When a Mg–P defect pair (Mg_Si–P_C) in 4H-silicon carbide (4H polytype, charge 0, spin 1/2, on the quasi-cubic site of C and the quasi-cubic site of Si, about Cs symmetry, nucleus: C with 4 Si at 1.88 to 1.90 Å, 2.83 Å from the atom with the most spin, mean of 2 alike) is calculated with HSE06, the isotropic ¹³C hyperfine coupling a is 12.2 MHz, the axial ¹³C hyperfine coupling b (A∥ = a + 2b) is 6.77 MHz, the net spin on the atom (in its Voronoi cell) is 0.059 electrons, the net s spin on the atom (in its PAW sphere) is 0.003 electrons and the net p spin on the atom (in its PAW sphere) is 0.036 electrons.

When a Si–C defect pair (Si_C–C_i) in carbon [Fd-3m, cubic] (charge +1, spin 1/2, about Cs symmetry, nucleus: C with 3 C at 1.40 to 1.49 Å and 1 Si at 1.78 Å, 2.12 Å from the atom with the most spin) is calculated with PBEsol on HSE06 geometries, the isotropic ¹³C hyperfine coupling a is 90.4 MHz, the axial ¹³C hyperfine coupling b (A∥ = a + 2b) is 11.5 MHz and the net spin on the atom (in its Voronoi cell) is 0.096 electrons.